PdBi2F12 (P-1)
functional: rev-vdW-DF2
remark: doubtful: two programs disagree under rev-vdW-DF2
formation energy: -1.75 eV/atom

ZnAs2 (No. 205)
functional: PBEsol
formation energy: 0.12 eV/atom
expt.: ZnAs2 (P21/c): formation enthalpy -7.6 kcal/mol, or -0.11 eV/atom (298 K)

Sr3Mg3In2Ga (No. 189)
functional: PBEsol
formation energy: -0.33 eV/atom

TaW2Ti4V2 (No. 12)
functional: MACE-MPA-0 (machine-learned potential)
formation energy: 0.01 eV/atom